DFT results

Crystal & Space group & Case & Functional & Remark & Maximum spin magnetic moment on a single atom [μ_B] & Energy difference ΔE with respect to the unstrained lattice [meV atom⁻¹] & Average in-plane stress (tensile positive) [GPa] \\
\hline
CsLiMnTe$_2$ & I-4m2, No. 119 & -0.8% biaxial strain in the (001) plane & PBEsol & not the ground state & 4.331 & 0.529 & -0.345 \\
TiV$_2$MoO$_6$ & R3, No. 146 & -2.4% biaxial strain in the (11-20) plane & PBEsol & - & 1.235 & 6.996 & -4.213 \\